Computed values

When BiAlPd6 (Amm2) is calculated with HSE06 hybrid DFT (remark: doubtful: it includes the strain energy of another functional's geometry), the energy of formation is -0.62 eV/atom.
When C7H3ClN2O2 (P-1) (+2.25% biaxial strain in the (001) plane) is calculated with rVV10 (remark: doubtful), the hole mass (harmonic mean over directions) is 3.852 m_e.
We ran GW (G0W0@PBE) on Pb2TiCaO6 (P4mm) (+1.5% biaxial strain in the (001) plane, other dimensions held) and found that its calculated smallest direct gap is 2.197 eV.
We ran SCAN+rVV10 on AuCs5O2Te (P4/mmm) and found that its median energy of the optical transitions is 6.026 eV.
When Ca2CoPtN (P4/mmm) is calculated with PET-OMat-S (machine-learned potential), the shear modulus (Hill average) is 44.04 GPa, the Young's modulus (Hill average) is 113.3 GPa, the elastic constant C11 is 137.7 GPa, the elastic constant C12 is 32.26 GPa, the elastic constant C13 is 50.14 GPa and the elastic constant C33 is 326.8 GPa.
We ran r2SCAN meta-GGA on Ga5N2AsSb2 (I-4m2) and found that its density is 5.872 g/cm³, its mean distance to the nearest neighbour is 2.265 Å, its lattice constant a is 3.780 Å, its lattice constant c is 27.52 Å and its mean distance from the N site to its 4 nearest neighbours is 2.106 Å.
When ordered K1.5Na0.5AuSb (Pm) is calculated with HSE06 hybrid DFT, the calculated smallest direct gap is 1.426 eV and the hole mass (harmonic mean over directions) is 0.917 m_e.
We ran HSE06 hybrid DFT on BiCd2AcO6 (R3) (R3 order with 50% unlike pairs) and found that its calculated band gap is 1.89 eV.